{"compound": "CNTa₂W₂", "space_group": "P2/m", "method": "DFT (r2SCAN)", "volume [Å³/atom]": 13.0}